Task: estimate the r2SCAN on HSE06 geometries result for a v_N-Ga_Al pair in AlN (charge -2, spin 1/2, about Cs symmetry, nucleus: Al with 3 N at 1.94 to 1.96 Å, 2.71 Å from the atom with the most spin, mean of 2 alike).
Answer: quadrupole coupling eQVzz/h of ²⁷Al 6.20 MHz and net spin on the atom (in its Voronoi cell) 0.169 electrons